[r2SCAN meta-GGA] InGaZnO₄ in the amorphous phase, O atom (bonded to 1 In, 2 Ga and 1 Zn; 2.87 Å from the defect) at an O vacancy (charge 0; the missing O was bonded to 1 Ga and 3 Zn; nearest metals Ga at 1.5 Å, Zn at 1.5 Å, Zn at 2.6 Å, Zn at 2.7 Å and Ga at 3.6 Å) (remark: such values missed their lab check; a learned potential made the glass): ¹⁷O NMR quadrupolar coupling parameter C_Q = 3.68 MHz, asymmetry parameter η of the electric field gradient tensor = 0.29
[r2SCAN meta-GGA] amorphous In-Ga-Zn oxide (In:Ga:Zn = 3:1:1), O atom (bonded to 2 In, 1 Ga and 1 Zn; 3.06 Å from the defect) at an O vacancy (charge 0; the missing O was bonded to 2 In and 2 Zn; nearest metals In at 1.7 Å, Zn at 2.1 Å, In at 2.2 Å, Zn at 2.6 Å and Ga at 3.2 Å) (remark: such values missed their lab check; a learned potential made the glass): ¹⁷O NMR quadrupolar coupling parameter C_Q = 1.69 MHz, asymmetry parameter η of the electric field gradient tensor = 0.83
[HSE06 on r2SCAN geometries] amorphous In-Ga-Zn oxide (In:Ga:Zn = 1:2:1), O atom (bonded to 2 In, 1 Ga and 1 Zn; 2.74 Å from the defect) at an O vacancy holding two H (charge 0; as two H on metals; the missing O was bonded to 3 In; nearest metals In at 2.1 Å, In at 2.1 Å, In at 2.1 Å, Ga at 3.2 Å and Zn at 3.7 Å) (remark: such values missed their lab check; a learned potential made the glass): ¹⁷O NMR quadrupolar coupling parameter C_Q = -2.42 MHz
[HSE06 on r2SCAN geometries] amorphous oxide with a metal composition of In:Ga:Zn = 1:3:2, O atom (bonded to 3 Ga; 2.69 Å from the defect) at an O vacancy holding one H (charge +1; as H on metal; the missing O was bonded to 1 In and 3 Ga; nearest metals Ga at 1.6 Å, Ga at 2.3 Å, In at 2.4 Å, Ga at 2.5 Å and Ga at 3.1 Å) (remark: such values missed their lab check; a learned potential made the glass): ¹⁷O NMR quadrupolar coupling parameter C_Q = 6.41 MHz
[HSE06 on r2SCAN geometries] amorphous indium-zinc oxide (2:1 In:Zn), O atom (bonded to 4 In at 2.12 to 2.24 Å), defect-free quenched configuration #2 (remark: such values missed their lab check; a learned potential made the glass): ¹⁷O NMR quadrupolar coupling parameter C_Q = -1.80 MHz
[r2SCAN meta-GGA] amorphous In-Ga-Zn oxide (In:Ga:Zn = 2:2:1), O atom (bonded to 2 In and 2 Zn; to 3 In and 1 Zn without the defect; 2.51 Å from the defect) at interstitial H (charge -1; as H on metal; nearest metals Zn at 1.9 Å, In at 1.9 Å, In at 2.1 Å, In at 3.2 Å and In at 3.3 Å) (remark: such values missed their lab check; a learned potential made the glass; usually not the lowest form at this charge): ¹⁷O NMR quadrupolar coupling parameter C_Q = 3.50 MHz, asymmetry parameter η of the electric field gradient tensor = 0.56
[LAK on r2SCAN geometries] amorphous indium-zinc oxide (1:5 In:Zn), O atom (bonded to 4 Zn at 1.94 to 2.36 Å), defect-free quenched configuration #1 (remark: such values missed their lab check; a learned potential made the glass): ¹⁷O NMR quadrupolar coupling parameter C_Q = -2.36 MHz
[HSE06 on r2SCAN geometries] amorphous In-Ga-Zn oxide (In:Ga:Zn = 1:3:6), O atom (bonded to 3 Ga at 1.87 to 1.91 Å), defect-free, quenched sample 3 (remark: such values missed their lab check; a learned potential made the glass): ¹⁷O NMR quadrupolar coupling parameter C_Q = 5.84 MHz
[HSE06 on r2SCAN geometries] amorphous gallium-zinc oxide (1:1 Ga:Zn), O atom (bonded to 1 Ga and 3 Zn; 3.50 Å from the defect) at an O vacancy (charge +2; the missing O was bonded to 1 Ga and 3 Zn; nearest metals Zn at 2.0 Å, Zn at 2.3 Å, Zn at 2.5 Å, Ga at 3.2 Å and Ga at 3.2 Å) (remark: such values missed their lab check; a learned potential made the glass; includes a lasting rearrangement of the glass; the sign means little, as η is near 1): ¹⁷O NMR quadrupolar coupling parameter C_Q = 1.23 MHz
[LAK on r2SCAN geometries] amorphous oxide with a metal composition of In:Ga:Zn = 1:1:2, O atom (bonded to 2 In and 2 Zn; 2.65 Å from the defect) at interstitial H (charge -1; as H on metal; nearest metals Zn at 1.7 Å, Zn at 1.7 Å, Ga at 2.5 Å, Zn at 3.0 Å and Ga at 3.2 Å) (remark: such values missed their lab check; a learned potential made the glass; usually not the lowest form at this charge; the sign means little, as η is near 1): ¹⁷O NMR quadrupolar coupling parameter C_Q = 2.08 MHz
[HSE06 on r2SCAN geometries] Ga₂O₃ in the amorphous phase, O atom (bonded to 3 Ga at 1.84 to 2.25 Å), defect-free quenched configuration #4 (remark: such values missed their lab check; a learned potential made the glass): ¹⁷O NMR quadrupolar coupling parameter C_Q = 6.19 MHz
[LAK on r2SCAN geometries] amorphous oxide with a metal composition of In:Ga:Zn = 3:1:2, O atom (bonded to 3 In and 1 Zn at 2.07 to 2.25 Å), defect-free quenched configuration #5 (remark: such values missed their lab check; a learned potential made the glass): ¹⁷O NMR quadrupolar coupling parameter C_Q = -1.65 MHz
[r2SCAN meta-GGA] amorphous In-Ga-Zn oxide (In:Ga:Zn = 2:1:3), O atom (bonded to 1 In and 3 Zn; 3.20 Å from the defect) at an O vacancy (charge 0; the missing O was bonded to 1 In and 2 Zn; nearest metals In at 1.2 Å, Zn at 2.3 Å, Zn at 2.4 Å, In at 3.0 Å and Zn at 3.1 Å) (remark: such values missed their lab check; a learned potential made the glass; includes a lasting rearrangement of the glass): ¹⁷O NMR quadrupolar coupling parameter C_Q = -1.48 MHz, asymmetry parameter η of the electric field gradient tensor = 0.72
[HSE06 on r2SCAN geometries] amorphous In-Ga-Zn oxide (In:Ga:Zn = 5:1:6), O atom (bonded to 1 In and 3 Zn; 3.38 Å from the defect) at an O vacancy (charge 0; the missing O was bonded to 2 In, 1 Ga and 1 Zn; nearest metals Ga at 1.6 Å, In at 1.8 Å, Zn at 2.3 Å, In at 2.7 Å and In at 3.5 Å) (remark: such values missed their lab check; a learned potential made the glass; the sign means little, as η is near 1): ¹⁷O NMR quadrupolar coupling parameter C_Q = -1.25 MHz
[LAK on r2SCAN geometries] amorphous oxide with a metal composition of In:Ga:Zn = 5:1:3, O atom (bonded to 2 In, 1 Ga and 1 Zn; 2.94 Å from the defect) at an O vacancy (charge +2; the missing O was bonded to 1 Ga and 2 Zn; nearest metals Zn at 2.4 Å, Ga at 2.5 Å, Zn at 2.7 Å, Zn at 3.0 Å and Zn at 3.4 Å) (remark: such values missed their lab check; a learned potential made the glass; includes a lasting rearrangement of the glass; the sign means little, as η is near 1): ¹⁷O NMR quadrupolar coupling parameter C_Q = -2.47 MHz